DFT results

## Li₂MnSiS₄ (I4̄, No. 82)
r²SCAN results
mean Bader basin volume V_Bader of Li: 3.7 Å³
mean Bader basin volume V_Bader of Mn: 14.2 Å³
mean Bader basin volume V_Bader of Si: 5.8 Å³
mean Bader basin volume V_Bader of S: 33.2 Å³

## C₁₂H₁₁CuIN₃O (P1̄, No. 2)
r²SCAN+rVV10 results
mean Bader basin volume V_Bader of Cu: 13.4 Å³
mean Bader basin volume V_Bader of C: 9.9 Å³
mean Bader basin volume V_Bader of O: 19.9 Å³
mean Bader basin volume V_Bader of N: 12.5 Å³
mean Bader basin volume V_Bader of H: 6.2 Å³
mean Bader basin volume V_Bader of I: 48.4 Å³

## Cu2IrO5 (C2/c)
r²SCAN results
mean Bader basin volume V_Bader of Cu: 8.4 Å³
mean Bader basin volume V_Bader of Ir: 11.2 Å³
mean Bader basin volume V_Bader of O: 10.9 Å³

## ordered Hf₃In₀.₂₅Al₀.₇₅ (P4/mmm, No. 123)
r²SCAN results
mean Bader basin volume V_Bader of Hf: 19.8 Å³
mean Bader basin volume V_Bader of In: 25.9 Å³
mean Bader basin volume V_Bader of Al: 21.5 Å³

## C₆H₈ClCuN₂ (C2/c, No. 15)
r²SCAN+rVV10 results
mean Bader basin volume V_Bader of N: 12.5 Å³
mean Bader basin volume V_Bader of H: 6.1 Å³
mean Bader basin volume V_Bader of Cu: 13.5 Å³
mean Bader basin volume V_Bader of C: 9.7 Å³
mean Bader basin volume V_Bader of Cl: 30.6 Å³

## C₁₀H₈Cu₃I₃N₂S (P1̄, No. 2)
r²SCAN+rVV10 results
mean Bader basin volume V_Bader of N: 12.2 Å³
mean Bader basin volume V_Bader of H: 6.2 Å³
mean Bader basin volume V_Bader of Cu: 14.7 Å³
mean Bader basin volume V_Bader of C: 10.0 Å³
mean Bader basin volume V_Bader of S: 21.6 Å³
mean Bader basin volume V_Bader of I: 44.4 Å³

## TiMo₂NiP₄ (P3̄m1, No. 164)
r²SCAN results
mean Bader basin volume V_Bader of Ti: 9.8 Å³
mean Bader basin volume V_Bader of Mo: 13.7 Å³
mean Bader basin volume V_Bader of Ni: 9.7 Å³
mean Bader basin volume V_Bader of P: 16.5 Å³

## NaTl₃Cu₄Te₂O₁₂ (C2/m, No. 12)
r²SCAN+U results
mean Bader basin volume V_Bader of Na: 8.4 Å³
mean Bader basin volume V_Bader of Tl: 27.8 Å³
mean Bader basin volume V_Bader of Cu: 9.8 Å³
mean Bader basin volume V_Bader of Te: 8.6 Å³
mean Bader basin volume V_Bader of O: 13.3 Å³

## AuScO3 (Cmmm)
r²SCAN results
mean Bader basin volume V_Bader of Au: 16.8 Å³
mean Bader basin volume V_Bader of Sc: 8.7 Å³
mean Bader basin volume V_Bader of O: 12.9 Å³

## LiSrInAs₂ (C2/m, No. 12)
r²SCAN+rVV10 results
mean Bader basin volume V_Bader of Li: 3.5 Å³
mean Bader basin volume V_Bader of Sr: 22.3 Å³
mean Bader basin volume V_Bader of In: 24.1 Å³
mean Bader basin volume V_Bader of As: 39.8 Å³

## C₄H₁₆Br₆N₂Sn (Pnnm, No. 58)
r²SCAN+rVV10 results
mean Bader basin volume V_Bader of N: 10.4 Å³
mean Bader basin volume V_Bader of H: 5.7 Å³
mean Bader basin volume V_Bader of Sn: 14.4 Å³
mean Bader basin volume V_Bader of C: 9.9 Å³
mean Bader basin volume V_Bader of Br: 39.0 Å³

## Pt4CuZn5 (P4/mmm)
r²SCAN results
mean Bader basin volume V_Bader of Pt: 18.2 Å³
mean Bader basin volume V_Bader of Cu: 12.9 Å³
mean Bader basin volume V_Bader of Zn: 10.5 Å³